r²SCAN run on K2BiSbO6 (space group Fm-3m, cubic), P = 9 GPa (remark: doubtful) finished: density of electronic states g(E) within roughly 0.2 eV on either side of the Fermi level = 0.166 states/eV per atom
GGA-PBEsol run on PdNi3GeSi3 (space group Pm, monoclinic), -1% isotropic strain within the (100) plane finished: V/N = 12.7 Å³/atom